formula	case	theory	remark	solute segregation energy, referenced to a substitutional site in bulk Si (negative values favour segregation) [eV]
B on a lattice site of the Σ5 (210) symmetric tilt boundary with [001] tilt axis in diamond-cubic Si	substituting for Si 1.9 Å from the boundary plane, charge -1, one solute atom per 0.99 nm²	DFT-r2SCAN	not checked against measurements; no finite-size charge correction	-0.13